Simulation summary

compound & symmetry & system & theory & remark & calculated E_gap [eV] & measured \\
\hline
CO₈SiSn₂ & C2 & +2% biaxial strain in the (100) plane & HSE06@PBE & - & 4.18 & - \\
F₈SbTa & Cmmm & - & HSE06@PBE & - & 4.07 & - \\
Mo₃SnTe₈ & - & two-dimensional structure & DFT (r2SCAN) & - & 0.00 & - \\
ordered Sn₀.₅Ge₀.₅S₁.₅Se₀.₅ & Ima2 & - & DFT (PBE) & - & 0.17 & - \\
GeBi2Sb2Se7 & P3m1 & -1% biaxial strain in the (0001) plane & HSE06@PBE & doubtful: the step to a band edge, which was taken from another method's bands, may not hold here & 0.37 & - \\
ordered Hf₀.₅Zr₀.₅O₂ & P4̄m2 & - & DFT (PBEsol) & - & 4.21 & - \\
aluminum nitride (AlN) & P6̄m2 & - & PBE+D3(BJ) & doubtful: the gap is so narrow that the bands may be crossed or inverted & 0.11 & AlN (P63mc): band gap 5.9 eV \\
AgCu2Ni & F-43m & on the lattice of AgCu2Al & revPBE & - & 0.00 & - \\